Computed values

Crystal, Space group, Case, Method, Result
InB5N2Sb4, P3m1, -, r2SCAN meta-GGA, V/N 16.1 Å³/atom
K3TaO8, I-42m, +1.6% biaxial strain in the (001) plane, PET-OMAD-S (machine-learned potential), V/N 15.3 Å³/atom
Al2GaInP4, Pm, shear strain of +4.5% between the [001] and [100] directions, PBE+D3, computed smallest direct gap 1.421 eV
WS3, P4/nmm, under 1 GPa, PBE+D3(BJ), change in cell volume -3.889 %
AlScLa2O6, Fm-3m, -, MACE-MPA-0 (machine-learned potential), ΔE_f -3.50 eV per atom
Si2CGe, P3m1, -, DFT (PBEsol), cell length a 3.440 Å; lattice parameter c 23.68 Å; density ρ 3.853 g/cm^3; average nearest-neighbor distance 2.051 Å
rock-salt BaS, -, -, MACE-MPA-0 (machine-learned potential), Voigt–Reuss–Hill shear modulus 25.58 GPa; Hill-averaged Young's modulus 64.32 GPa; elastic stiffness coefficient c11 89.90 GPa; elastic stiffness coefficient c12 21.35 GPa; elastic stiffness coefficient c44 20.99 GPa; Hill-averaged Poisson ratio 0.258
Mg4Co2O7, Cmc21, -, r2SCAN meta-GGA, max. atomic spin moment m_s 2.790 μ_B